First-principles data

[r2SCAN+rVV10] amorphous SiO2 surface bearing 4.1 OH groups per nm², reaction MoOF4 → MoOF3* + F* at a full inhibitor layer of bis(dimethylamino)dimethylsilane (bound by SiMe2(NMe2)2 + H* → SiC4H12N* + C2H7N; 2.1 per nm²), less one molecule per cell,, 1.45 nm² of surface per supercell (remark: one patch of a glass that a learned potential made; the reference layer relaxed to a lower form; the slab has a lower form): Bader charge on the reacting Si atom in the transition state = 3.34 e, Bader charge on the reacting O atom in the transition state = -1.17 e, Bader charge on the reacting Mo atom in the transition state = 2.96 e, Bader charge on the reacting F atom in the transition state = -0.85 e
[r2SCAN+rVV10] non-crystalline Si3N4 with 4.3 surface NH2 and 4.3 surface NH per square nanometer, reaction [C2H3O2]* + Mo(NMe2)4 → NMe2* + [C2H3O2]Mo(NMe2)3 (Mo(NMe2)4 = tetrakis(dimethylamido)molybdenum) at a full inhibitor layer of acetic acid (bound by AcOH + NH2* → C2H3O2* + NH3; 4.3 per nm²), 1.16 nm² of surface per supercell (remark: one patch of a glass that a learned potential made; the slab has a lower form): Bader charge on the reacting Si atom in the transition state = 3.13 e, Bader charge on the reacting O atom in the transition state = -1.43 e, Bader charge on the reacting Mo atom in the transition state = 2.13 e, Bader charge on the reacting N atom in the transition state = -1.17 e
[r2SCAN+rVV10] H-terminated 4H-SiC(0001) (one H per surface Si atom), reaction Si-H* + HfCl4 → Si-HfCl3* + HCl, 0.98 nm² of surface per supercell (remark: on the hexagonally stacked one of this polytype's two terraces): Bader charge on the reacting Si atom in the transition state = 1.73 e, Bader charge on the reacting H atom in the transition state = 0.24 e, Bader charge on the reacting Hf atom in the transition state = 2.27 e, Bader charge on the reacting Cl atom in the transition state = -0.36 e